Task: estimate the r2SCAN+rVV10 result for HfCp2Me2 adsorbed on bare Ru(0001) (coverage 0.99 per nm², intact) (remark: at best metastable, as a reacted form is lower in r2SCAN+rVV10).
Answer: shortest bond from adsorbate C to surface Ru 2.18 Å, largest change in Hf-C bond length on adsorption 0.077 Å and largest change in C-C bond length on adsorption 0.068 Å